Simulation summary

| Crystal | Symmetry | Theory | Plasma frequency [eV] | Rms Fermi velocity [×10⁵ m/s] | Resistivity times mean free path [×10⁻¹⁶ Ω m²] | Lowest plasma frequency [eV] | Highest plasma frequency [eV] | Resistivity times mean free path along best axis [×10⁻¹⁶ Ω m²] |
|---|---|---|---|---|---|---|---|---|
| Ca3Ga2Pd3 | Cmcm | r2SCAN meta-GGA | 3.49 | 4.25 | 19.5 | 2.12 | 4.04 | 15.1 |